ReAcK2N4 in I-4
functional: r2SCAN shifted to the HSE06 gap
zero-frequency electronic refractive index: 2.21
electronic contribution to the dielectric constant: 4.89
refractive index at a wavelength of 589 nm: 2.35
zero-frequency electronic birefringence Δn(0): 0.059
optical anisotropy Δn (589 nm): 0.081
Abbe value: 11

Al2Au2Y in P4/nmm
functional: DFT-r2SCAN
volume per atom: 19.5 Å^3/atom

VMnAs in Pnma
functional: DFT-r2SCAN
N_3d(EF) of V in states/(eV·V atom): 0.59
N_3d(EF) of Mn in states/(eV·Mn atom): 0.32
N_4s(EF) of As in states/(eV·As atom): 0.007
N_4p(EF) of As in states/(eV·As atom): 0.044

PtScF7 in P21/c
functional: DFT-r2SCAN
binding energy per atom relative to free atoms (SOC included): 4.43 eV atom⁻¹

Ca10Sb4O3 in I4/mmm
functional: DFT-r2SCAN
average Bader volume of Ca: 14.5 Å³
average Bader volume of Sb: 51.7 Å³
average Bader volume of O: 16.1 Å³

PdCaSi in Imm2
functional: DFT-r2SCAN
dNN(Pd–Si): 2.52 angstrom
dNN(Ca–Pd): 2.98 angstrom
dNN(Ca–Si): 2.98 angstrom

GaBi3O6 in Cmc2_1
functional: DFT-r2SCAN
average Bader volume of Bi: 18.7 Å³
average Bader volume of Ga: 9.6 Å³
average Bader volume of O: 14.7 Å³

ZnAuAgPt in P4mm
functional: DFT-r2SCAN
resistivity–mean free path product along the worst axis: 11.4 ×10⁻¹⁶ Ω m²

RbNaGe2As2 in P3m1
functional: DFT-HSE06
calculated E_gap: 0.84 eV

Cr4MgCu2S8 in R-3m
functional: DFT-r2SCAN
dNN(Cu–S): 2.19 angstrom
dNN(Cr–S): 2.37 angstrom
dNN(Cu–Mg): 2.51 angstrom

La4AuIn in P21/m
functional: DFT-r2SCAN
Fermi-level density of states: 1.01 per eV per atom

ordered Cs0.75Li0.25Sn in Cmcm, Mössbauer hyperfine parameters of 119Sn
functional: DFT-r2SCAN
mean IS (vs. CaSnO3 or SnO2): 2.31 mm/s

LiBC2O4F2·2H2O in P21/c
functional: r2SCAN+rVV10
volume per atom: 9.4 Å^3/atom

ordered Hg0.5Zn0.5S in Pmn2_1
functional: DFT-r2SCAN
44 component of the elastic stiffness tensor in Voigt notation: 32.4 GPa
55 component of the elastic stiffness tensor in Voigt notation: 34.1 GPa
66 component of the elastic stiffness tensor in Voigt notation: 12.9 GPa

FeHfSb in P-62m, Mössbauer hyperfine parameters of 121Sb
functional: DFT-r2SCAN
site-averaged isomer shift δIS (rel. to InSb): 2.97 mm/s

C2H5NaO6P2Zn in P2_1/c
functional: r2SCAN+rVV10
elastic shear modulus: 21.7 GPa
modulus of elasticity: 54.3 GPa
Poisson's ratio ν: 0.25
density: 2.56 g/cc
bulk modulus of elasticity: 35.1 GPa
universal anisotropy index A^U: 0.38

AgNa2Br3 in Immm
functional: r2SCAN+rVV10
average Na Bader charge: 0.87 e
average Ag Bader charge: 0.53 e
average Br Bader charge: -0.76 e

Mn3Ba5O12F in P6_3/m
functional: r2SCAN+U
saturation magnetic polarisation Js: 0.066 T

Cu3Pd4Hf2 in C2/m
functional: DFT-r2SCAN
Fermi-level density of states: 0.44 per eV per atom

Pa3TeBr7 in P3m1
functional: r2SCAN+rVV10
energy above the ground-state hull: 85 meV per atom
E_coh per atom: 4.50 eV atom⁻¹
density: 6.35 g/cc
DFT+SOC formation energy: -1.445 eV atom⁻¹

C16H12N2S2 in P21/m
functional: r2SCAN+rVV10
46 component of the elastic stiffness tensor in Voigt notation: -4.7 GPa

Fe14IrGe in Cmmm
functional: DFT-r2SCAN
calculated E_gap: 0.00 eV

Rh7Pd in Fm-3m
functional: DFT-r2SCAN
dNN(Rh–Pd): 2.70 angstrom
nearest-neighbour spacing d(Rh–Rh): 2.70 angstrom

Ga2Cr in P4/mmm
functional: DFT-r2SCAN
volume per atom: 17.1 Å^3/atom